Computed values

CoNi₂Si₆ (cobalt nickel silicide) (P-3m1, no. 164), shear strain of +4.5% between the [1-100] and [0001] directions by DFT (LDA) -> electronic DOS in a window of about ±0.2 eV centered on the Fermi energy 0.178 states/eV per atom, elastic strain energy 6.054 meV atom⁻¹, σ_shear 3.486 GPa
SrPd₂Si₂ (strontium palladium silicide) (I4/mmm, no. 139) by rev-vdW-DF2 -> electronic DOS in a window of about ±0.2 eV centered on the Fermi energy 0.579 states/eV per atom